DFT results

Ga3P2As (space group P6_3mc, hexagonal), neutral As vacancy, pure-element reservoirs, 36-atom supercell / PET-OMat-S (machine-learned potential) / formation energy E_f 2.64 eV